Nb2Se3 (space group P21/m), (010) surface, 3.4 Å film | r²SCAN (remark: doubtful: it includes the strain energy of another functional's geometry) | γ_surf 0.66 J m-2
beta′-AgMg, (110) face, 11.6 Å thick | GGA-PBE (remark: doubtful: it includes the strain energy of another functional's geometry) | γ_surf 0.84 J m-2
tetragonal CdSi3Sr (space group I4mm), (100) face, 7.0 Å thick | GGA-PBEsol | γ_surf 0.65 J m-2
hcp Y, (10-10) face, 6.2 Å thick | r²SCAN (remark: doubtful: it includes the strain energy of another functional's geometry) | γ_surf 0.99 J m-2
zinc-blende InSb (space group F-43m), (110) surface, 9.4 Å film | PBE+D3(BJ) (remark: doubtful: it includes the strain energy of another functional's geometry) | γ_surf 0.52 J m-2
monoclinic Al2C2Ca (space group P2/m), (110) face, 10.0 Å thick | GGA-PBEsol (remark: doubtful: it includes the strain energy of another functional's geometry) | γ_surf 0.57 J m-2
B1 AgCl, (001) face, 11.2 Å thick | PET-MAD-S 1.6 (machine-learned potential) | γ_surf 0.21 J m-2
tetragonal CeCu2GeSi (space group I4mm), (100) face, 4.1 Å thick | GGA-PBEsol (remark: doubtful: it includes the strain energy of another functional's geometry) | γ_surf 1.63 J m-2
tetragonal Mg2N4SiSn (space group I-4), (100) face, 9.5 Å thick | PET-OMat-S (machine-learned potential) | γ_surf 2.65 J m-2
hexagonal NiSe, (10-10) face, 12.7 Å thick | r²SCAN | γ_surf 0.54 J m-2
rhombohedral ordered Al0.5In0.5N (space group R3m), (11-20) face, 4.9 Å thick | CHGNet 0.3.0 (machine-learned potential) | γ_surf 0.95 J m-2
zinc-blende GaAs (space group F-43m), (110) surface, 10.2 Å film | bond-order (force field) | γ_surf 1.09 J m-2 [measured: surface energy 0.76 J/m² ((110) face, fracture surface energy)]